Crystal; Symmetry; Case; Method; Remark; Lattice thermal conductivity at 300 K (with only the defect's mass change) [W/(m K)]
3C-SiC; No. 216; Mn(Si) defect, defect conc. 1E20/cm3, q = +1, 2 unpaired e⁻, excl. free-carrier scattering; HSE06 (partly with r2SCAN force constants) + T-matrix and Boltzmann transport; "the same calculation in r2SCAN missed its lab check on dopants that give free carriers; leaves out scattering by the defect's spin or reorientation; may not be converged in the phonon mesh; from a small supercell, whose images affect the defect strongly"; 342